Within r²SCAN+rVV10, the (11-20) surface of FrPbCO3F in P-6m2 (10.8 Å film) (remark: doubtful: the cells may differ in a second way, such as a distortion that only some of them made, so their differences needn't come from the stated change) is found to have a surface energy σ of 0.30 J m-2.
Within HSEsol, the (101) surface of V8W in I4/mmm (11.3 Å film) (remark: doubtful: it includes the strain energy of another functional's geometry) is found to have a surface energy σ of 2.96 J m-2.